DFT results

PBEsol predicts that Ga<sub>6</sub>N<sub>5</sub>P in No. 156 has a volume of 12.6 Å³/atom.
PBEsol predicts that PbZn3S4 in P3m1 has a volume of 22.1 Å³/atom.